Computed values

rVV10 gives monoclinic AuPS2 (space group Pm, no. 6) a volume per atom of 23 Å3/atom.
PBEsol predicts that trigonal Sc3AgIr2 (space group P-3m1, no. 164) has a volume per atom of 17 Å3/atom.
PBEsol predicts that tetragonal Ti3Co2Ga (space group P4/mmm, no. 123) has a volume per atom of 14 Å3/atom.
optPBE-vdW gives Sc2GaP (space group Cmcm) (+1% biaxial strain in the (001) plane) a volume per atom of 20 Å3/atom.
PBEsol predicts that trigonal Eu2O2Se (space group P-3m1, no. 164) (-2% uniaxial strain along [11-20]) has a volume per atom of 18 Å3/atom.
vdW-DF-cx gives BaPb3-type YAl3 a volume per atom of 19 Å3/atom.
MS0 gives orthorhombic La2Sc3P4As (space group Imm2, no. 44) a volume per atom of 23 Å3/atom.
PET-OMAD-S (machine-learned potential) predicts that BeSiP2 (space group I-42d) has a volume per atom of 16 Å3/atom.